Calculated properties

rutile-type TiO2 with 2 substitutional Y on the Ti sublattice and 1 vacancy on the O sublattice per 8-formula-unit cell, energetically preferred among sampled configurations, (110) thin film coherent with RuO2, Cm structure | LDA (remark: not checked against measurements; the rutile cell may be better seen as another phase, as it has trigonal-prismatic sites; the rutile cell is partly reconstructed; for one orientation of the dopants; the film keeps a shear from its dopants' order) | εin-plane imposed through the basal lattice constant (tensile strain positive) -5.65 % | film in-plane strain set through cell parameter c (positive in tension) -0.73 %
rutile-type TiO2 with 1 substitutional Mg on the Ti sublattice and 1 vacancy on the O sublattice per 8-formula-unit cell, lowest-energy config. found, fully strained (110) epi film on MoO2, SG P1 | LDA (remark: not checked against measurements; for one orientation of the dopants; the film keeps a shear from its dopants' order) | εin-plane imposed through the basal lattice constant (tensile strain positive) 5.46 % | film in-plane strain set through cell parameter c (positive in tension) -6.57 %